| formula | symmetry | system | functional | result | experimental value |
|---|---|---|---|---|---|
| Ta5Pt | C2/m | +1.5% biaxial strain in the (100) plane | EAM (force field) | energy difference ΔE with respect to the unstrained lattice 4.736 meV atom⁻¹; average in-plane stress (tensile positive) 2.840 GPa | - |
| ε-InSe | P-6m2 | - | r2SCAN+D3(BJ) | lowest zone-centre optic mode frequency (negative when imaginary) 17.39 cm⁻¹; direction-averaged lattice contribution to the thermal conductivity at room temperature 8.309 W/m-K; κ_L perpendicular to c at room temperature 11.81 W/m-K; isotopically pure lattice thermal conductivity κ_pure at room temperature, averaged over x, y and z 8.484 W/m-K | InSe (γ, R3m): thermal conductivity = 0.76 W/(m K) (along c), thermal conductivity = 8.5 W/(m K) (in the basal plane) |
| hexagonal LaCu₂Ga₃ | #191 | - | GGA-PBEsol | cell volume per atom 16.9 Å3/atom | - |
| trigonal ZrNbCGe | #164 | - | PET-MAD-S 1.6 (machine-learned potential) | c44 146.9 GPa; Hill-averaged Poisson ratio 0.267; longitudinal wave speed c_L in a polycrystal 6.222 km s⁻¹; polycrystalline transverse sound velocity 3.507 km s⁻¹; Debye characteristic temperature from elastic data 467.7 K | - |
| trigonal Ga₄N₃P | #156 | - | GFN1-xTB (tight binding) | lowest zone-centre optic mode frequency (negative when imaginary) 55.38 cm⁻¹ | - |
| Fr2TlInI6 | Fm-3m | - | HSE | E_f -1.12 eV per atom | - |
| orthorhombic LuHfZr₂ | #65 | - | GGA-PBEsol | average DOS within approximately ±0.2 eV of the Fermi level 1.407 states/eV per atom; average v_F 3.882 10⁵ m/s; G_VRH 39.66 GPa; VRH Young's modulus 103.0 GPa; free-carrier plasma energy averaged over all directions 5.465 eV; bulk resistivity × MFP, directional mean 7.272 10⁻¹⁶ Ω m² | - |
| triclinic Ba₄Sn₂SeS₇ | #1 | - | r²SCAN | mass per unit volume 4.198 g/cm3; average nearest-neighbor distance 2.623 angstrom; length of lattice vector a 7.167 angstrom; b 7.196 angstrom; unit cell dimension c 8.822 angstrom; mean distance d_avg of the 4 nearest atoms from the Sn site 2.408 angstrom | - |
| MnGa | P213 | - | LDA | net spin moment 1.49 μB/atom | - |
| hexagonal boron trichloride | #176 | at 2 GPa | HSE06+D3 | lowest zone-centre optic mode frequency (negative when imaginary) 50.53 cm⁻¹ | - |
| trigonal B₂AsP | #156 | 3 + 3 superlattice | r²SCAN | direction-averaged lattice contribution to the thermal conductivity at room temperature 298.5 W/m-K; κ_L perpendicular to c at room temperature 397.6 W/m-K; lattice thermal conductivity parallel to c (300 K) 100.2 W/m-K; isotopically pure lattice thermal conductivity κ_pure at room temperature, averaged over x, y and z 322.2 W/m-K | - |
| monoclinic Sc₂CuAgSn₂S₆ | #8 | -1% uniaxial strain along [100] | GW (G₀W₀@r2SCAN) | calculated minimum direct energy gap 2.232 eV | - |
| orthorhombic V₅Au | #65 | - | GGA-PBEsol | Debye characteristic temperature from elastic data 402.6 K | - |
| In4GaSb5 | R3m | - | GGA-PBEsol | Debye characteristic temperature from elastic data 201.7 K | - |
| rhombohedral SiSbH | #160 | - | HSE06+D3(BJ) | conduction-band effective mass 0.29 m_e | - |
| antifluorite lithium polonide | - | - | r²SCAN | ⟨ε_∞⟩ 5.278; isotropically averaged refractive index n(λ → ∞) 2.297; birefringence (n_e − n_o) 0.000 | - |